Simulation summary

| Crystal | Space group | Method | Remark | Result |
|---|---|---|---|---|
| tetragonal YScZr₂Sb₂ | I4mm | r²SCAN | - | atomic volume 24.3 Å³/atom |
| UOs4B4 | I41/acd | r²SCAN | - | atomic volume 11.9 Å³/atom |
| tetragonal YCu₄Al₂ | I4/mmm | r²SCAN | - | Cu–Cu nearest-neighbor distance 2.42 Å; Al–Al nearest-neighbor distance 2.55 Å; first-neighbor distance r(Y–Cu) 2.78 Å |
| orthorhombic Ti₃MoIr₂ | Cmmm | r²SCAN | metallic, and in good metals electrons carry most of the heat | electronic thermal conductivity from the Wiedemann–Franz law at room temperature 39 W m⁻¹ K⁻¹; B/G ratio 2.14; longitudinal speed of sound 5.66 km s⁻¹; speed of sound (transverse waves) 3.04 km s⁻¹; average elastic wave velocity vm 3.39 km s⁻¹; θD 410 K; glass limit of κ_lat 1.1 W m⁻¹ K⁻¹ |
| Y4Sb2PS | P2/m | r2SCAN+rVV10 | - | ε2 at 0.5 eV excluding the intraband (Drude) term 1.5; ε2 at 0.75 eV excluding the intraband (Drude) term 0.54; ε2 at 1 eV excluding the intraband (Drude) term 3.2; ε2 at 1.25 eV excluding the intraband (Drude) term 5.1; ε2 at 1.5 eV excluding the intraband (Drude) term 6.6; ε2 at 2 eV excluding the intraband (Drude) term 8.0 |
| orthorhombic BaVS₃ | Cmc2₁ | r²SCAN | - | me* along b 2.3 mₑ; me*[100] 6.0 mₑ; conduction-band effective mass along c 7.8 mₑ |
| triclinic Sr₁₃Ir₂ | P-1 | r²SCAN | - | inverse volume compressibility 13.3 GPa |
| cubic ZrFeRhAl | F-43m | r²SCAN | - | energy above hull (E_hull) 93 meV/atom; crystal binding energy relative to isolated atoms 5.46 eV per atom; crystal density 7.80 g/cm³ |
| trigonal Cs₃Sr₂CaCl₉ | P-3m1 | r2SCAN+rVV10 shifted to the HSE06 gap | - | static index of refraction (electronic only) 1.63; high-frequency dielectric constant 2.64; refractive index at 589 nm 1.65; birefringence Δn at long wavelengths 0.000; birefringence (λ = 589 nm) 0.000; νd 47 |
| cubic MgCrZn₄ | F-43m | r²SCAN | - | unscreened Drude plasma energy 4.50 eV; lowest plasmon energy 13.21 eV; solar absorptance of an opaque sample 39 %; fraction of daylight transmitted by a 10-nm-thick film 13 %; avg. Im ε_inter for λ from 800 to 2500 nm 37 |
| monoclinic AgSnVO₅ | C2/c | r²SCAN | - | electron effective mass m* 1.30 mₑ |
| tetragonal TiPdPtCu | I-4m2 | r²SCAN | - | mean net atomic charge of Ti from Bader analysis 1.60 e; mean net atomic charge of Pd from Bader analysis -0.55 e; mean net atomic charge of Pt from Bader analysis -1.08 e; mean net atomic charge of Cu from Bader analysis 0.03 e |